DFT results

Pd3Bi (Pmma), (010) surface, ending in PdBi over 2 Pd and, on the other side, ending in 2 Pd over PdBi, pattern: 2 of 2 that end so by DFT (r2SCAN) => average surface energy of the two slab faces 1.17 J/m^2, half the trace of the mean surface stress tensor (tensile positive) 1.8 N/m
TiSn2O6 (P42/mnm), (101) surface, ending in O over Ti and, on the other side, ending in O over SnO by DFT (r2SCAN) => average surface energy of the two slab faces 1.53 J/m^2, half the trace of the mean surface stress tensor (tensile positive) -0.9 N/m
spinel Ni3O4, (311) slab, terminated by 3 O, with O beneath and, on the other side, Ni-terminated, with 3 O beneath by DFT (r2SCAN) => average surface energy of the two slab faces 1.42 J/m^2, half the trace of the mean surface stress tensor (tensile positive) 1.1 N/m
Bi3O5 (C2/m), (310) slab, BiO-terminated, with Bi beneath and, on the other side, Bi-terminated, with 2 O beneath by DFT (r2SCAN) => average surface energy of the two slab faces 0.40 J/m^2, half the trace of the mean surface stress tensor (tensile positive) 0.8 N/m
lithium rhenate(VII) (LiReO4) (P-1), (010) slab, terminated by a half layer of O, with LiO (out of Li2ReO2), Re, O and O beneath and, on the other side, O-terminated, with LiReO (out of Li2ReO2), a half layer of O and LiO4 beneath by DFT (r2SCAN) => average surface energy of the two slab faces 0.19 J/m^2, energy of filled surface states above the top of the valence band 0.22 eV, half the trace of the mean surface stress tensor (tensile positive) 0.3 N/m
BiPd2O4 (P-1), (100) slab, O-terminated, with BiO beneath and, on the other side, O-terminated, with O and 3 Pd beneath by DFT (r2SCAN) => average surface energy of the two slab faces 0.88 J/m^2, half the trace of the mean surface stress tensor (tensile positive) 1.3 N/m
Pt2PdSn (P4/mmm), (001) surface, ending in PdSn over 2 Pt and, on the other side, ending in 2 Pt over PdSn by DFT (r2SCAN) => average surface energy of the two slab faces 1.77 J/m^2, half the trace of the mean surface stress tensor (tensile positive) 1.8 N/m
MgHgSe2 (R3m), (10-14) slab, terminated by a half layer of MgHg, with Se beneath by r²SCAN+rVV10 => average surface energy of the two slab faces 0.52 J/m^2, half the trace of the mean surface stress tensor (tensile positive) -0.2 N/m